Q: What does r²SCAN give for a Ga atom (bonded to 4 O; 3.04 Å from the defect) at an O vacancy holding two H (charge +2; as one H on metal and a hydroxyl; the missing O was bonded to 2 Ga and 1 Zn; nearest metals Ga at 1.7 Å, Ga at 1.9 Å, In at 4.0 Å, Ga at 4.0 Å and Zn at 4.2 Å) in reduced-density amorphous InGaZnO₄ (ρ = 5.24 g cm⁻³) (remark: such values missed their lab check; a learned potential made the glass)?
A: The quadrupole coupling C_Q of ⁷¹Ga is -31.5 MHz and the field-gradient asymmetry η is 0.39.